{"formula": "Zr₃Pt₃AlGa₂", "sg": "No. 38", "xc": "DFT-PBEsol", "remark": "doubtful: the cell and its end members may not have kept one structure", "formation energy referenced to the P6̄2m phases of ZrPtGa and ZrPtAl [meV/atom]": -1.820}